DFT results

When the reaction Co(CH3CH(CH2)NC(CH3)NCH(CH3)CH3)* → Co* + CH3CH(CH2)NC(CH3)NCH(CH3)CH3* on Co/Si-terminated CoSi(100) precovered with 15.4 Si per nm² (in-plane cell area 1.56 nm²) is calculated with rev-vdW-DF2 (remark: this method missed its lab check on clean surfaces' barriers; the surface itself rearranges; the layer rearranges into a higher form than its reference, and a lower one may exist; the layer is metastable), the E<sub>TS</sub> − E<sub>IS</sub>, with the adsorbed reactant as initial state is 1.03 eV. When Ru(dmbd)(CO)<sub>3</sub>* → Ru(CO)<sub>3</sub>* + dmbd* on Ru(10-15) with 5.9 CO nm⁻² preadsorbed (1.69 nm² cell, dmbd: 2,3-dimethylbutadiene) is calculated with RPBE//rev-vdW-DF2 (remark: any barrier to entering the layer is left out; no saddle was found on the path), the maximum energy along the proposed reaction path, relative to the gas-phase reactant is 0.49 eV. When an O atom (bonded to C and Si; one of 2 alike) of intact adsorbed (3-aminopropyl)triethoxysilane on amorphous Al2O3 with 7.2 OH per nm² (coverage 0.45 per nm²) is calculated with PBEsol ΔSCF on r2SCAN+rVV10 geometries (remark: its lab check passed, but had no case like this; one small patch, and a learned potential made the glass; the surface is metastable, as it has a lower form), the O 1s core ionization energy (relative to the vacuum level of the surface with no adsorbate, calibrated using one experimental peak) is 537.37 eV and the O 1s core-level shift with respect to the substrate line is 1.33 eV. When a B–vacancy defect pair (B<sub>Be</sub>–V<sub>Be</sub>) in bromellite (beryllium oxide) (charge -1, atom: O with 1 B at 1.42 Å and 2 Be at 1.62 Å, 1.4 Å from the defect) is calculated with HSE06 ΔSCF on r2SCAN geometries (remark: such values missed their lab check), the change in oxygen 1s binding energy from its perfect-crystal value is -0.70 eV. When an extra Pt atom in amorphous TaB2 (relaxed from the largest voids, mean over sites) is calculated with RPBE on r2SCAN geometries (remark: not checked against measurements; a learned potential made the glass), the solution energy relative to bulk Pt is 0.46 eV. We ran LAK ΔSCF on r2SCAN geometries on an O atom (neighbours Zn at 2.03 Å (which has 5 O), In at 2.06 Å (5 O), In at 2.14 Å (5 O), In at 2.34 Å (6 O)) in a-InGaZnO (In:Ga:Zn = 5:1:6) (quenched, defect-free, sample ID 5) (remark: not checked against measurements; a learned potential made the glass) and found that its O 1s binding energy relative to the average for oxygen in the defect-free film is 0.09 eV. We ran r2SCAN+rVV10 on one H2 molecule in glassy Y<sub>2</sub>O<sub>3</sub> (at one cell's bottleneck, in a ring of 4 Y and 4 O atoms, centred 1.95 Å from the nearest atom of the undisturbed glass, closest contact H to O 1.77 Å, at the transition state) (remark: a learned potential made the glass; for the intact gas, which may also react with the glass) and found that its rigid-host harmonic ω<sub>max</sub> of the guest is 3990 cm-1, its ω<sub>harm</sub> of the guest (2nd highest mode, fixed host) is 1120 cm-1, its ω<sub>harm</sub> of the guest (3rd highest mode, fixed host) is 810 cm-1, its harmonic wavenumber ν̃ of the 4th highest guest mode in a rigid glass matrix is 520 cm-1 and its harmonic wavenumber ν̃ of the 5th highest guest mode in a rigid glass matrix is 500 cm-1. When a Ga atom (bonded to 4 O; 2.80 Å from the defect) at an O vacancy (charge +2; the missing O was bonded to 1 In, 1 Ga and 1 Zn; nearest metals Zn at 2.7 Å, Zn at 2.7 Å, Ga at 2.8 Å, In at 3.1 Å and Ga at 3.6 Å) in a-InGaZnO (In:Ga:Zn = 2:1:2) is calculated with r2SCAN (remark: such values missed their lab check; a learned potential made the glass; includes a lasting rearrangement of the glass; the sign means little, as η is near 1), the gallium-71 quadrupolar coupling C_Q is -25.5 MHz and the electric-field-gradient (EFG) asymmetry η is 0.94. When a shorted capacitor of tetragonal (P4mm) PbTiO3 (001) between Ru(0001) electrodes (11 cation planes thick, ending in TiO2, hcp Ru strained to fit the film, abrupt single-domain model) is calculated with r2SCAN+rVV10 (remark: this method missed its lab check; a band edge is near the Fermi level in r2SCAN+rVV10, so carriers may spill into the film; electrons in the film probably pin an interface's barrier; includes any change in the interface's bonding), the Δφ<sub>Bn</sub> on switching P from pointing toward the electrode to pointing away from it is 0.18 eV. When a Ru interstitial defect (Ru<sub>i</sub>) in rutile tin dioxide (space group P4<sub>2</sub>/mnm, No. 136) (in the lowest-energy configuration along its migration path) is calculated with r2SCAN (remark: a rival form or path lies close; the supercell may bias an open shell's anisotropy; not checked against measurements), the minimum eigenvalue of the elastic dipole tensor P(q = +2), electron chemical potential at the VBM (positive for a defect that expands the host) is 7.1 eV, the median eigenvalue of P<sub>ij</sub> for q = +2 and E<sub>F</sub> = E<sub>v</sub> (positive = lattice expansion) is 8.7 eV and the largest eigenvalue of the defect force-dipole tensor at charge +2, with the Fermi level at the valence band edge (positive when the defect expands the lattice) is 22.6 eV. When a C atom (in C3H9Si; bonded to 3 H and Si, and to Re of the surface) of the adsorbed product of the step SiMe3(NMe2) → SiMe3* + NMe2* on bare Re(0001) (coverage 0.95 per nm²) is calculated with PBEsol ΔSCF on r2SCAN+rVV10 geometries (remark: not checked against measurements; the product may have lower forms), the core-level C 1s binding-energy shift (relative to C bonded to 3 H and Si in gaseous SiMe3(NMe2), after adding the adsorbate-free surface's work function) is -0.90 eV. We ran ωB97M(2) with measured sublimation enthalpies and rev-vdW-DF2's formation energy of the solid on the reaction Ru(acac)2(CO)2(g) + 6 AlH3(N(CH3)3)(g) → RuAl6(s) + 6 N(CH3)3(g) + 2 CH3CHCH2(g) + 6 CO(g) + 10 H2(g) (acac: acetylacetonate) (remark: the same calculation in ωB97M-V missed its lab check) and found that its reaction enthalpy ΔH at T = 298 K is 4.11 eV.